Simulation summary

| formula | symmetry | functional | volume [Å³/atom] |
|---|---|---|---|
| RbK2ScCl6 | R-3 | r2SCAN | 32.1 |